Calculated properties

crystal; method; r2SCAN BTE coherent share of κ_lat at 300 K [%]; r2SCAN Boltzmann-transport lattice thermal conductivity anisotropy (highest/lowest direction) at 300 K; κ_lat along the lowest-conductivity axis (T = 300 K, BTE, r²SCAN) [W m-1 K-1]; average phonon linewidth-to-frequency ratio at 300 K from the Boltzmann transport equation with r2SCAN [%]; lattice thermal conductivity (κ_xx + κ_yy + κ_zz)/3 at 300 K in r2SCAN [W m-1 K-1]
arsenopyrite-type RhSb2; Boltzmann equation in r2SCAN; 0.65; 1.44; 12.38; 0.32; 16.0